- Ru(acac)(CO)2 adsorbed on Ru(0001) precovered with 15.7 Si per nm², 1.59 nm² cell, acac: acetylacetonate: rev-vdW-DF2 (remark: the search may have missed a lower arrangement of the layer) shortest bond from adsorbate Ru to surface Si 2.38 Å, shortest bond from adsorbate O to surface Si 1.68 Å, longest C-C bond length within the adsorbate 1.50 Å, Ru-O bond length within the adsorbate 2.28 Å, longest C-O bond length within the adsorbate 1.35 Å, Ru-C bond length within the adsorbate 1.91 Å
- RuI adsorption on Ru/Si-terminated CsCl-type RuSi(110): rev-vdW-DF2 shortest bond from adsorbate Ru to surface Si 2.22 Å, shortest bond from adsorbate Ru to surface Ru 2.48 Å, shortest bond from adsorbate I to surface Ru 2.85 Å, Ru-I bond length within the adsorbate 2.70 Å